- SnGeSi2O8 [No. 10], +2% uniaxial strain parallel to [010]: DFT-PBE static permittivity 13.7